First-principles data

Formula; Symmetry; Case; Functional; Remark; A_iso(¹³⁹La) [MHz]; b(¹³⁹La) (A∥ = a_iso + 2b) [MHz]
hexagonal La2O3; P-3m1; vacant lanthanum site (VLa), charge -2, spin 1/2, about Cs symmetry, nucleus: La with 7 O at 2.29 to 2.93 Å, 4.86 Å from the atom with the most spin; DD-PBE0 on HSE06 geometries; "this charge is never the stable one; the state is in doubt; the isotropic part lacks core polarization"; 31.2; 15.1